First-principles data

Within r2SCAN+rVV10, the band of the Zn-O stretch of OH bonded to Zn (mixed with the Zn-O stretch of O bonded to Si and Zn; motion of the slab's own bonds; one mode per cell) at the reacting site before the step Zn-O-H* + Hf(NMe2)4 → Zn-O-Hf(NMe2)3* + HNMe2 (earlier: ZnMe2 binds at O-H and loses Me as CH4, then H2O replaces the grafted group's Me with OH, releasing CH4) on (101)-oriented alpha-cristobalite SiO$_2$ with 4.9 Q3 Si-OH surface sites per nm² (1.6 nm² cell) (remark: not checked against measurements; less sure, as it couples to atoms that were held) is found to have an absolute IR intensity A per cell (E-field perpendicular to the surface) of 6.2 km/mol.